{"formula": "Al3Sc", "sg": "Pm-3m", "case": "In migration by the vacancy mechanism, on Al's site, paired with a vacancy of Al, rich limits set by the pure elements or spontaneous vacancies, ignoring other compounds", "xc": "RPBE on r²SCAN geometries", "remark": "the same calculation in r2SCAN missed its lab check; diffusion in real samples may be far faster", "activation energy of diffusion with equilibrium vacancies (Al-rich) [eV]": 2.16, "activation energy of diffusion with equilibrium vacancies (Sc-rich) [eV]": 1.58}
{"formula": "Mo2C", "sg": "Pbcn", "case": "cobalt diffusing by the vacancy mechanism, on Mo's site, paired with a vacancy of Mo, axes a < c < b, rich limits set by the pure elements or spontaneous vacancies, ignoring other compounds", "xc": "RPBE on r²SCAN geometries", "remark": "the same calculation in r2SCAN missed its lab check; a lower path may be missing; diffusion in real samples may be far faster", "activation energy of diffusion with equilibrium vacancies (Mo-rich) [eV]": 4.72, "activation energy of diffusion with equilibrium vacancies (C-rich) [eV]": 4.45}
{"formula": "AlNi", "sg": "Pm-3m", "case": "magnesium diffusing by the vacancy mechanism, on Al's site, paired with a vacancy of Al, rich limits set by the pure elements or spontaneous vacancies, ignoring other compounds", "xc": "PBEsol on r²SCAN geometries", "remark": "the same calculation in r2SCAN missed its lab check; an upper bound; diffusion in real samples may be far faster", "activation energy of diffusion with equilibrium vacancies (Ni-rich) [eV]": 2.83, "activation energy of diffusion with equilibrium vacancies (Al-rich) [eV]": 3.95}
{"formula": "CuAl2", "sg": "I4/mcm", "case": "Si migration by the vacancy mechanism, on Al's site, paired with a vacancy of Al, rich limits set by the pure elements or spontaneous vacancies, ignoring other compounds", "xc": "RPBE on r²SCAN geometries", "remark": "the same calculation in r2SCAN missed its lab check; an upper bound; diffusion in real samples may be far faster", "activation energy of diffusion with equilibrium vacancies (Cu-rich) [eV]": 1.71, "activation energy of diffusion with equilibrium vacancies (Al-rich) [eV]": 1.94}
{"formula": "Al3Ti", "sg": "I4/mmm", "case": "nickel diffusing by the vacancy mechanism, on Al's site, paired with a vacancy of Al, rich limits set by the pure elements or spontaneous vacancies, ignoring other compounds", "xc": "RPBE on r²SCAN geometries", "remark": "the same calculation in r2SCAN missed its lab check; diffusion in real samples may be far faster", "activation energy of diffusion with equilibrium vacancies (Ti-rich) [eV]": 2.76, "activation energy of diffusion with equilibrium vacancies (Al-rich) [eV]": 3.27}
{"formula": "TiSi2", "sg": "Fddd", "case": "cobalt diffusing by the vacancy mechanism, on Ti's site, paired with a vacancy of Ti, axes a < b < c, rich limits set by the pure elements or spontaneous vacancies, ignoring other compounds", "xc": "r²SCAN", "remark": "this method missed its lab check; a structure wasn't relaxed in its final electronic state; an upper bound; diffusion in real samples may be far faster", "activation energy of diffusion with equilibrium vacancies (Ti-rich) [eV]": 7.91, "activation energy of diffusion with equilibrium vacancies (Si-rich) [eV]": 6.32}
{"formula": "Ti5Si3", "sg": "P6_3/mcm", "case": "lithium diffusing by the vacancy mechanism, on Ti's site, paired with a vacancy of Ti, rich limits set by the pure elements or spontaneous vacancies, ignoring other compounds", "xc": "r²SCAN", "remark": "this method missed its lab check; diffusion in real samples may be far faster", "activation energy of diffusion with equilibrium vacancies (Ti-rich) [eV]": 5.35, "activation energy of diffusion with equilibrium vacancies (Si-rich) [eV]": 4.04}
{"formula": "AlTiN2", "sg": "I4_1/amd", "case": "diffusion of nitrogen-site zinc via nitrogen vacancies, an ordered alloy", "xc": "PBEsol on r²SCAN geometries", "remark": "the same calculation in r2SCAN missed its lab check; diffusion in real samples may be far faster", "activation energy of diffusion with equilibrium vacancies (against N2) [eV]": 6.26}
{"formula": "NbN", "sg": "P-6m2", "case": "tungsten diffusing by the vacancy mechanism, on Nb's site, paired with a vacancy of Nb, rich limits set by the pure elements or spontaneous vacancies, ignoring other compounds", "xc": "optB86b-vdW on r²SCAN geometries", "remark": "the same calculation in r2SCAN missed its lab check; diffusion in real samples may be far faster", "activation energy of diffusion with equilibrium vacancies (Nb-rich) [eV]": 6.83, "activation energy of diffusion with equilibrium vacancies (N-rich) [eV]": 4.16}
{"formula": "NiSi", "sg": "Pnma", "case": "Sn migration by the vacancy mechanism, on Si's site, paired with a vacancy of Si, axes b < a < c, rich limits set by the pure elements or spontaneous vacancies, ignoring other compounds", "xc": "r²SCAN", "remark": "this method missed its lab check; an upper bound; diffusion in real samples may be far faster", "activation energy of diffusion with equilibrium vacancies (Ni-rich) [eV]": 1.85, "activation energy of diffusion with equilibrium vacancies (Si-rich) [eV]": 2.79}
{"formula": "Ir", "sg": "Fm-3m", "case": "Al migration by the vacancy mechanism, on Ir's site, paired with a vacancy of Ir", "xc": "PBEsol on r²SCAN geometries", "remark": "the same calculation in r2SCAN missed its lab check on differences between solutes", "activation energy of diffusion with equilibrium vacancies [eV]": 4.44, "activation energy of diffusion at a fixed vacancy concentration [eV]": 2.60}
{"formula": "Os", "sg": "P6_3/mmc", "case": "copper diffusing by the vacancy mechanism, on Os's site, paired with a vacancy of Os", "xc": "r²SCAN", "remark": "this method missed its lab check on differences between solutes", "activation energy of diffusion with equilibrium vacancies [eV]": 5.80, "activation energy of diffusion at a fixed vacancy concentration [eV]": 2.52}
{"formula": "Ru", "sg": "P63/mmc", "case": "Al migration by the vacancy mechanism, on Ru's site, paired with a vacancy of Ru", "xc": "PBEsol on r²SCAN geometries", "remark": "the same calculation in r2SCAN missed its lab check on differences between solutes", "activation energy of diffusion with equilibrium vacancies [eV]": 4.98, "activation energy of diffusion at a fixed vacancy concentration [eV]": 1.94}
{"formula": "ZrN", "sg": "Fm-3m", "case": "Li migration by the vacancy mechanism, on Zr's site, paired with a vacancy of Zr, rich limits set by the pure elements or spontaneous vacancies, ignoring other compounds", "xc": "optB86b-vdW on r²SCAN geometries", "remark": "the same calculation in r2SCAN missed its lab check; diffusion in real samples may be far faster", "activation energy of diffusion with equilibrium vacancies (Zr-rich) [eV]": 6.24, "activation energy of diffusion with equilibrium vacancies (N-rich) [eV]": 3.42}
{"formula": "V2N", "sg": "P-31m", "case": "ruthenium diffusing by the vacancy mechanism, on V's site, paired with a vacancy of V, rich limits set by the pure elements or spontaneous vacancies, ignoring other compounds", "xc": "PBEsol on r²SCAN geometries", "remark": "the same calculation in r2SCAN missed its lab check; a lower path may be missing; diffusion in real samples may be far faster", "activation energy of diffusion with equilibrium vacancies (V-rich) [eV]": 5.38, "activation energy of diffusion with equilibrium vacancies (N-rich) [eV]": 3.69}
{"formula": "Cu", "sg": "Fm-3m", "case": "iridium diffusing by the vacancy mechanism, on Cu's site, paired with a vacancy of Cu", "xc": "optB86b-vdW on r²SCAN geometries", "remark": "the same calculation in r2SCAN missed its lab check on differences between solutes", "activation energy of diffusion with equilibrium vacancies [eV]": 2.52, "activation energy of diffusion at a fixed vacancy concentration [eV]": 1.38}
{"formula": "HfN", "sg": "Fm-3m", "case": "Au migration by the vacancy mechanism, on Hf's site, paired with a vacancy of Hf, rich limits set by the pure elements or spontaneous vacancies, ignoring other compounds", "xc": "RPBE on r²SCAN geometries", "remark": "the same calculation in r2SCAN missed its lab check; diffusion in real samples may be far faster", "activation energy of diffusion with equilibrium vacancies (Hf-rich) [eV]": 3.68, "activation energy of diffusion with equilibrium vacancies (N-rich) [eV]": 2.92}
{"formula": "W2C", "sg": "P-31m", "case": "aluminum diffusing by the vacancy mechanism, on W's site, paired with a vacancy of W, rich limits set by the pure elements or spontaneous vacancies, ignoring other compounds", "xc": "RPBE on r²SCAN geometries", "remark": "the same calculation in r2SCAN missed its lab check; diffusion in real samples may be far faster", "activation energy of diffusion with equilibrium vacancies (W-rich) [eV]": 4.00, "activation energy of diffusion with equilibrium vacancies (C-rich) [eV]": 3.95}
{"formula": "Ta2C", "sg": "P-3m1", "case": "aluminum diffusing by the vacancy mechanism, on Ta's site, paired with a vacancy of Ta, rich limits set by the pure elements or spontaneous vacancies, ignoring other compounds", "xc": "r²SCAN", "remark": "this method missed its lab check; diffusion in real samples may be far faster", "activation energy of diffusion with equilibrium vacancies (Ta-rich) [eV]": 8.36, "activation energy of diffusion with equilibrium vacancies (C-rich) [eV]": 7.26}
{"formula": "MoSi2", "sg": "I4/mmm", "case": "silicon diffusion via vacancies, self-diffusion, rich limits set by the pure elements or spontaneous vacancies, ignoring other compounds", "xc": "r²SCAN", "remark": "this method missed its lab check; may not be converged with the cell's size; diffusion in real samples may be far faster", "activation energy of diffusion with equilibrium vacancies (Mo-rich) [eV]": 2.27, "activation energy of diffusion with equilibrium vacancies (Si-rich) [eV]": 2.98}
{"formula": "W", "sg": "Pm-3n", "case": "W migration by the vacancy mechanism, self-diffusion", "xc": "RPBE on r²SCAN geometries", "activation energy of diffusion with equilibrium vacancies [eV]": 6.24}
{"formula": "TiN", "sg": "Fm-3m", "case": "titanium diffusion via vacancies, self-diffusion, rich limits set by the pure elements or spontaneous vacancies, ignoring other compounds", "xc": "optB86b-vdW on r²SCAN geometries", "remark": "the same calculation in r2SCAN missed its lab check; diffusion in real samples may be far faster", "activation energy of diffusion with equilibrium vacancies (Ti-rich) [eV]": 6.39, "activation energy of diffusion with equilibrium vacancies (N-rich) [eV]": 3.87}
{"formula": "TaN", "sg": "P-6m2", "case": "ruthenium diffusing by the vacancy mechanism, on Ta's site, paired with a vacancy of Ta, rich limits set by the pure elements or spontaneous vacancies, ignoring other compounds", "xc": "optB86b-vdW on r²SCAN geometries", "remark": "the same calculation in r2SCAN missed its lab check; diffusion in real samples may be far faster", "activation energy of diffusion with equilibrium vacancies (Ta-rich) [eV]": 6.17, "activation energy of diffusion with equilibrium vacancies (N-rich) [eV]": 3.50}
{"formula": "Ti2N", "sg": "P4_2/mnm", "case": "platinum diffusing by the vacancy mechanism, on Ti's site, paired with a vacancy of Ti, rich limits set by the pure elements or spontaneous vacancies, ignoring other compounds", "xc": "RPBE on r²SCAN geometries", "remark": "the same calculation in r2SCAN missed its lab check; diffusion in real samples may be far faster", "activation energy of diffusion with equilibrium vacancies (Ti-rich) [eV]": 4.97, "activation energy of diffusion with equilibrium vacancies (N-rich) [eV]": 3.19}
{"formula": "Mo", "sg": "Im-3m", "case": "molybdenum diffusion via vacancies, self-diffusion", "xc": "optB86b-vdW on r²SCAN geometries", "activation energy of diffusion with equilibrium vacancies [eV]": 4.08}
{"formula": "Ti2CN", "sg": "I41/amd", "case": "Mo migration by the vacancy mechanism, an ordered alloy, on Ti's site, paired with a vacancy of Ti", "xc": "PBEsol on r²SCAN geometries", "remark": "the same calculation in r2SCAN missed its lab check; diffusion in real samples may be far faster", "activation energy of diffusion with equilibrium vacancies (against bulk Ti) [eV]": 10.43}
{"formula": "AlRu", "sg": "Pm-3m", "case": "nickel diffusing by the vacancy mechanism, on Ru's site, paired with a vacancy of Ru, rich limits set by the pure elements or spontaneous vacancies, ignoring other compounds", "xc": "r²SCAN", "remark": "this method missed its lab check; diffusion in real samples may be far faster", "activation energy of diffusion with equilibrium vacancies (Ru-rich) [eV]": 3.96, "activation energy of diffusion with equilibrium vacancies (Al-rich) [eV]": 2.53}
{"formula": "CoSi2", "sg": "Fm-3m", "case": "magnesium diffusing by the vacancy mechanism, on Si's site, paired with a vacancy of Si, rich limits set by the pure elements or spontaneous vacancies, ignoring other compounds", "xc": "optB86b-vdW on r²SCAN geometries", "remark": "the same calculation in r2SCAN missed its lab check; an upper bound; diffusion in real samples may be far faster", "activation energy of diffusion with equilibrium vacancies (Co-rich) [eV]": 2.97, "activation energy of diffusion with equilibrium vacancies (Si-rich) [eV]": 3.64}
{"formula": "Rh", "sg": "Fm-3m", "case": "Cu migration by the vacancy mechanism, on Rh's site, paired with a vacancy of Rh", "xc": "r²SCAN", "remark": "this method missed its lab check on differences between solutes", "activation energy of diffusion with equilibrium vacancies [eV]": 3.46, "activation energy of diffusion at a fixed vacancy concentration [eV]": 1.62}
{"formula": "Ta", "sg": "Im-3m", "case": "nickel diffusing by the vacancy mechanism, on Ta's site, paired with a vacancy of Ta", "xc": "r²SCAN", "remark": "this method missed its lab check on differences between solutes", "activation energy of diffusion with equilibrium vacancies [eV]": 4.21, "activation energy of diffusion at a fixed vacancy concentration [eV]": 1.04}
{"formula": "TaC", "sg": "Fm-3m", "case": "cobalt diffusing by the vacancy mechanism, on Ta's site, paired with a vacancy of Ta, rich limits set by the pure elements or spontaneous vacancies, ignoring other compounds", "xc": "PBEsol on r²SCAN geometries", "remark": "the same calculation in r2SCAN missed its lab check; diffusion in real samples may be far faster", "activation energy of diffusion with equilibrium vacancies (Ta-rich) [eV]": 7.43, "activation energy of diffusion with equilibrium vacancies (C-rich) [eV]": 7.00}
{"formula": "ZrC", "sg": "Fm-3m", "case": "ruthenium diffusing by the vacancy mechanism, on C's site, paired with a vacancy of C, rich limits set by the pure elements or spontaneous vacancies, ignoring other compounds", "xc": "optB86b-vdW on r²SCAN geometries", "remark": "the same calculation in r2SCAN missed its lab check; diffusion in real samples may be far faster", "activation energy of diffusion with equilibrium vacancies (Zr-rich) [eV]": 1.75, "activation energy of diffusion with equilibrium vacancies (C-rich) [eV]": 2.94}